Computed values

Formula; Method; Nb-O distance to the leaving ligand in the reactant [Å]; Total Wiberg-Mayer bond order to the leaving ligand; Relaxed force constant of the bond that breaks [N/m]; Bader charge on the leaving ligand in the reactant [e]; Electronic dissociation energy to unrelaxed fragments [kJ/mol]
gas-phase reaction NbO(OtBu)3 → NbO(OtBu)2 + OtBu; PBE0-D3(BJ); 1.889; 0.93; 374; -0.58; 479